Calculated properties

atomic Ni adsorbed on Al/Ni-terminated NiAl(110) precovered with 6.4 Al(CH3) per nm² (periodic surface cell of 0.94 square nanometres) was studied in rev-vdW-DF2, where its d(Ni_ads–Al_surf), shortest equals 2.31 angstrom and its shortest nickel-nickel bond from adsorbate to surface equals 2.62 angstrom.